Within Boltzmann equation in the hybrid HSE06, GaSbO4 (space group No. 65) (temperature: 300) is found to have a κl,avg (HSE06, T = 300 K) of 32.8 W/(m·K), a smallest principal value of the HSE06 BTE lattice thermal conductivity tensor at 300 K of 17.73 W/(m·K), a κL,max/κL,min at 300 K (HSE06, BTE) of 2.53, an average phonon broadening relative to mode frequency at 300 K from the BTE with the HSE06 hybrid functional of 0.93 % and a relative coherence contribution to the lattice thermal conductivity at 300 K (BTE, HSE06) of 0.77 %. Within r2SCAN, the (101) surface of CrB-type YGe (space group Cmcm) is found to have an electron work function of 3.65 eV. Within PBEsol, ZrScN2 (space group No. 194) is found to have a density of 5.95 g/cm^3, an energy above the convex hull of competing phases of 26 meV atom⁻¹ and a N(EF) of 0.20 per eV per atom. Within r2SCAN, Al4LuC3N (space group No. 156) is found to have a shear modulus of 136 GPa and a Young modulus of 322 GPa. Within G0W0 from r2SCAN, AlW3 (space group No. 223) is found to have a τe at 2 eV (G₀W₀) of 12.3 fs, an electron λ_inel (2 eV, G₀W₀) of 5.8 nm, an electron λ_inel (5 eV, G₀W₀) of 1.1 nm, a quasihole lifetime at 2 eV from one-shot GW of 13.0 fs and a G0W0 hole inelastic mean free path at 2 eV of 4.0 nm. Within r2SCAN+rVV10, NbTiSrTl5Se8 (space group No. 4) is found to have a compression modulus of 21 GPa. Within r2SCAN, Be2GeSiP4 (space group I-4) is found to have a net magnetization of 0.00 μB per atom. Within r2SCAN, PtP3 (space group No. 204) is found to have a net magnetization of 0.00 μB per atom. Within r2SCANh, Zn5Si3P6Te2 (space group No. 217) is found to have an electronic dielectric constant of 8.94, a min ω_opt(Γ) of 66 cm⁻¹ and a highest Γ-point phonon frequency including LO–TO splitting of 483 cm⁻¹. NaGeTe2 (space group No. 13) was studied in r2SCAN+rVV10, where its shear modulus equals 12 GPa and its Young modulus equals 31 GPa. ordered Ba0.5Ca0.5Si2(213) (space group No. 119) was studied in r2SCAN, where its specific surface energy equals 0.63 J m⁻². NaTa3Ir3CuSn2Sb2 (space group R3m) (temperature: 300) was studied in Boltzmann equation in PET-MAD, on a structure that the potential relaxed and DFT didn't, where its average κL at 300 K (MLIP, BTE) equals 4.65 W/(m·K), its MLIP-BTE lattice thermal conductivity κL in the best-conducting direction at 300 K equals 6.15 W/(m·K), its lattice thermal conductivity along the least conductive direction at 300 K (BTE, machine-learned potential) equals 1.65 W/(m·K), its lattice thermal conductivity anisotropy ratio κ_max/κ_min at 300 K (BTE, machine-learned potential) equals 3.74, its average lattice thermal conductivity without isotope scattering at 300 K from the Boltzmann transport equation with a machine-learned interatomic potential equals 4.67 W/(m·K) and its mean relative phonon linewidth at 300 K (BTE, machine-learning potential) equals 0.87 %. SbAsO4 (space group P21/m) was studied in HSE06, where its theoretical direct band gap equals 4.91 eV. ordered Sb2Te0.5S2.5 (space group No. 31) (carriers: electrons) was studied in HSE06 without spin-orbit coupling, over all directions, where its effective mass of electrons equals 0.48 m_e. Within HSE06, Cu2CdGeTe4 (space group I-42m) is found to have a theoretical direct band gap of 0.74 eV and a theoretical SOC-corrected band gap of 0.46 eV. Y2Ba3Ge2Se4 (space group No. 166) was studied in r2SCAN+rVV10, where its density equals 5.43 g/cm^3, its energy above the convex hull of competing phases equals 101 meV atom⁻¹, its cohesive energy per atom equals 4.93 eV/atom and its N(EF) equals 0.25 per eV per atom. Ir5In3S12 (space group No. 9) was studied in r2SCAN+rVV10, where its heat of formation equals -0.58 eV/atom. Within Boltzmann equation in PET-MAD, on a structure that the potential relaxed and DFT didn't, SnAl2ZnSb4 (space group No. 82) (temperature: 300) is found to have a κC/(κP + κC) at 300 K (phonon BTE, ML potential) of 0.26 %, a four-phonon scattering fraction for heat-carrying phonons at 300 K (BTE, MLIP) of 12.8 %, a phonon mean free path at which the normalized cumulative κL reaches 0.5 (BTE with an MLFF, T = 300 K) of 749.8 nm, a lattice thermal conductivity along the a axis at 300 K from the Boltzmann transport equation with a machine learning interatomic potential of 22.94 W/(m·K), a κL along b at 300 K (BTE, MLIP) of 22.94 W/(m·K) and a lattice thermal conductivity along [001] at 300 K obtained by solving the BTE with MLIP force constants of 20.32 W/(m·K). Within HSE06, WAuCuTe4 (space group No. 23) is found to have a theoretical direct band gap of 1.18 eV. AlZnON (space group No. 156) (temperature: 300, grain: 20) was studied in Boltzmann equation in PET-MAD, on a structure that the potential relaxed and DFT didn't, where its κC/(κP + κC) at 300 K (phonon BTE, ML potential) equals 0.26 %, its four-phonon scattering fraction for heat-carrying phonons at 300 K (BTE, MLIP) equals 4.6 %, its phonon mean free path at which the normalized cumulative κL reaches 0.5 (BTE with an MLFF, T = 300 K) equals 152.8 nm, its lattice thermal conductivity along the a axis at 300 K from the Boltzmann transport equation with a machine learning interatomic potential equals 54.03 W/(m·K), its κL along b at 300 K (BTE, MLIP) equals 54.03 W/(m·K) and its lattice thermal conductivity along [001] at 300 K obtained by solving the BTE with MLIP force constants equals 23.87 W/(m·K). Within r2SCAN+rVV10, SnBe6Te8 (space group No. 111) is found to have a mean atomic volume of 25.1 Å³ per atom. Tl4Si2Te5Se (space group No. 4) was studied in r2SCAN+rVV10, where its density equals 6.92 g/cm^3, its energy above the convex hull of competing phases equals 10 meV atom⁻¹ and its cohesive energy per atom equals 3.16 eV/atom. Within r2SCAN, Si2ON2 (space group Imm2) is found to have a heat of formation of -1.80 eV/atom. In experiments on Si2ON2 (sinoite, Cmc21), the formation enthalpy is -1.917 eV/atom (298.15 K). Within r2SCAN, In3GeO6 (space group No. 206) is found to have a shear modulus of 60 GPa and a Young modulus of 159 GPa.